With EAM (force field), we obtain for monoclinic Ti4Co7Ni [P2/m, No. 10] a volume per atom of 13.1 Å³/atom.